crystal  case  theory  remark  adsorption energy for molecular (undissociated) adsorption, negative if favorable [eV]
amorphous Al2O3 with 7.2 OH/nm²  MoCl5 adsorbed on a full inhibitor layer of (dimethylamino)dimethyl(3,3,3-trifluoropropyl)silane (bound by SiMe2(C2H4CF3)(NMe2) + H* → SiC5H10F3* + C2H7N; 1.8 per nm²), less one molecule per cell,, 1.11 nm² cell  rev-vdW-DF2//r2SCAN+rVV10  not checked against measurements; one patch of a glass that a learned potential made; the slab has a lower form  -1.90
clean TiN(100) surface  TiI4 adsorbed on a full inhibitor layer of aniline (bound by aniline → C6H6N* + ½ H2; 4.5 per nm²), less one molecule per cell,, 1.78 nm² cell  optB88-vdW//r2SCAN+rVV10  not checked against measurements  -0.84
hydroxylated α-cristobalite SiO2(101) (4.9 single silanols/nm²)  tricarbonyl(trimethylenemethane)ruthenium adsorbed on a full inhibitor layer of (dimethylamino)trimethylsilane (bound by SiMe3(NMe2) + H* → SiC3H9* + C2H7N; 2.5 per nm²), less one molecule per cell,, 1.63 nm² cell  HSE06-D3(BJ)//r2SCAN+rVV10  not checked against measurements  -0.77
amorphous HfO2 with 6.7 OH per nm²  tetraisopropoxohafnium adsorbed on a full inhibitor layer of acetic acid (bound by AcOH + OH* → C2H3O2* + H2O; 6.7 per nm²), less one molecule per cell,, 1.19 nm² cell  ωB97M-V//r2SCAN+rVV10  not checked against measurements; a better pose may have been missed; crowded by its periodic images; one patch of a glass that a learned potential made  -0.97
bare Ru(0001)  TiBr4 adsorbed on a full inhibitor layer of butanethiol (bound by BuSH → C4H9S* + ½ H2; 5.7 per nm²), less one molecule per cell,, 1.57 nm² cell  rev-vdW-DF2//r2SCAN+rVV10  not checked against measurements; it binds more strongly between the inhibitors; the adsorbed precursor is ionized, so this holds only at about one per cell  -0.83
bare Cu(111) surface  TiI4 adsorbed on a full inhibitor layer of butanethiol (bound by BuSH → C4H9S* + ½ H2; 6.1 per nm²), less one molecule per cell,, 1.48 nm² cell  optB88-vdW//r2SCAN+rVV10  not checked against measurements  -1.05
clean NiAl(110) surface  MoCl5 adsorbed on a full inhibitor layer of butanethiol (bound by BuSH → C4H9S* + ½ H2; 6.5 per nm²), 0.92 nm² cell  rev-vdW-DF2//r2SCAN+rVV10  not checked against measurements; the adsorbed precursor is ionized, so this holds only at about one per cell  -1.04
NH2/H-terminated Si(100)-(2×1) (one of each per dimer, all NH2 on the same side of the dimer row)  bis(cyclopentadienyl)ruthenium adsorbed, 1.18 nm² cell  r2SCAN+rVV10  not checked against measurements  -0.69
bare W(110) surface  triisobutylaluminium adsorbed on a full inhibitor layer of (dimethylamino)trimethylsilane (bound by SiMe3(NMe2) → SiC5H14N* + ½ H2; 2.0 per nm²), less one molecule per cell,, 1.48 nm² cell  optB88-vdW//r2SCAN+rVV10  not checked against measurements  -1.88
O-Ru(EtCp)*-modified a-TiO2 (4.1 OH per square nanometre), the chemisorbed product of O-H* + Ru(EtCp)(NC4H4) → O-Ru(EtCp)* + pyrrole  H2 adsorbed, 1.46 nm² cell  rev-vdW-DF2//r2SCAN+rVV10  not checked against measurements; one patch of a glass that a learned potential made  -0.19
(110) face of molybdenum with a half monolayer of atomic oxygen adsorbed in threefold hollow positions (2×1 periodicity)  bis(ethylcyclopentadienyl)ruthenium adsorbed on a full inhibitor layer of butanethiol (bound by BuSH → C4H9S* + ½ H2; 5.0 per nm²), 1.82 nm² cell  r2SCAN+rVV10  not checked against measurements  -0.83
native-oxide model for ruthenium consisting of a disordered RuO2 layer on Ru(0001) with 3.8 OH per square nanometre  pentakis(dimethylamido)tantalum adsorbed, 1.57 nm² cell  optB88-vdW//r2SCAN+rVV10  not checked against measurements; its electronic state is in doubt; one patch of a glass that a learned potential made  -2.47
clean TiSi2(001) with the C54 structure  HfCl4 adsorbed on a full inhibitor layer of pyridine (bound by pyridine → C5H4N* + H*; 3.8 per nm²), less one molecule per cell,, 1.57 nm² cell  rev-vdW-DF2//r2SCAN+rVV10  not checked against measurements; includes a rearrangement of the surface; the slab has a lower form  -2.00
β-Si3N4(0001) with 6.0 Si-H and 6.0 NH per nm²  bis(ethylcyclopentadienyl)ruthenium adsorbed, 1.50 nm² cell  ωB97M-V//r2SCAN+rVV10  not checked against measurements  -0.89